formula & case & theory & remark & binding energy of the W 4f7/2 photoemission line (zero at the Fermi level, calibrated using one measured line) [eV] & binding energy offset of the tungsten 4f7/2 photoemission peak from the substrate's own peak [eV] \\
\hline
bare (110)-oriented tungsten surface & surface W atom (bonded to H and 10 W; level with the adsorbate-free surface's top heavy atom) beside intact adsorbed SiMe3(NEt2), adsorbed at a surface density of 0.88 × 10¹⁴ per cm² & PBEsol ΔSCF on r²SCAN+rVV10 geometries & its lab check passed, but had no case like this & 31.17 & -0.22 \\